DFT (r2SCAN) predicts that tantalum at the coincidence-lattice interface between the (001) faces of Mo and TiN (solute replacing Mo, d = 2.9 Å from the interface plane, solute density 1/0.79 nm⁻², coincidence cell 8:9, twist 45°, ε(TiN) = -0.7%, -0.7%) (remark: not checked against measurements; an idealized interface, with no sites tried inside the TiN) has a segregation energy from substitutional solution in bulk molybdenum (negative when the solute is bound) of 0.20 eV.

DFT (r2SCAN) gives copper solute at the Σ9 (221)[11̄0] coincidence-site-lattice symmetric tilt boundary in bcc molybdenum (lowest-energy interstitial site, one solute atom per 0.89 nm²) (remark: this method missed its lab check) a segregation energy from substitutional solution in bulk molybdenum (negative when the solute is bound) of -1.08 eV.